Simulation summary

crystal & space group & theory & result \\
\hline
potassium silver nickel fluoride KAgNiF$_{6}$ & F$\bar{4}$3m & r2SCAN meta-GGA & theoretical density 4.43 g/cc; cohesive energy 3.53 eV per atom \\
magnesium niobium oxide Mg$_{3}$Nb$_{6}$O$_{11}$ & P$\bar{3}$m1 & DFT (PBE) & theoretical density 5.55 g/cc; E$_{compound}$ − E$_{competing}$ phases -31 meV atom⁻¹; cohesive energy 6.47 eV per atom \\